Calculations on Ru3Ti5 (space group P4/mmm, #123) with optB88-vdW (remark: doubtful: it includes the strain energy of another functional's geometry) yield an enthalpy of formation of -0.60 eV atom⁻¹.
Calculations on CSi4Sn (space group Imm2, #44) (biaxial ε∥ = -2.4%, (001) plane) with DFT-r2SCAN yield a d_max from Si to its first coordination shell of 2.532 Å and a lattice strain Δd/d0 of the (001) planes of 2.317 %.